Computed values

1. triclinic SbTiNbO₆ (P-1), -0.5% (001) biaxial strain: r2SCAN meta-GGA cell parameter a 4.824 Å, b-axis length 5.484 Å, cell length c 8.662 Å, ρ 5.413 g/cm3, mean nearest-neighbour distance 1.903 Å, smallest first-neighbour distance of titanium 1.794 Å
2. rhombohedral Ag₄Se₃ (R-3m): WC DOS near E_F (about ±0.2 eV) 0.626 states/eV per atom